Calculated properties

We ran PBEsol ΔSCF on HSE06 geometries on a Zr atom (bonded to 1 H at 2.03 Å and 6 O at 2.07 to 2.50 Å; bonded to the added H; 1.4 Å into the orthorhombic Hf0.5Zr0.5O2 from the interface) at an O vacancy with added 2 H (charge +2; 0.7 Å into the amorphous SiO2 from the interface) in a stack of layer of (100)-oriented o-Hf₀.₅Zr₀.₅O₂ with an amorphous SiO₂ underlayer (remark: atoms' shifts narrowly missed their lab check; one small model of the interface; the alloy is an ordered stand-in; includes a wider rearrangement of the stack) and found that its core-level Zr 3d binding-energy shift (relative to the same atom without the defect) is 0.41 eV, its initial-state part of the Zr 3d shift (relative to the same atom without the defect) is 0.54 eV and its final-state (screening) part of the Zr 3d shift (relative to the same atom without the defect) is -0.13 eV.
When the complex formed by Be replacing Ga and Zr replacing Ga in β-Ga₂O₃ (space group C2/m, No. 12) (charge 0, on the Ga site with 4 O at 1.84 to 1.87 Å and the Ga site with 6 O at 1.94 to 2.08 Å, atom: Zr with 6 O at 1.97 to 2.30 Å, part of the defect) is calculated with HSE06 ΔSCF on r2SCAN geometries (remark: such values missed their lab check, which had only other elements), the core-level Zr 3d binding-energy shift (relative to Zr on Ga's site at charge +1) is -0.53 eV.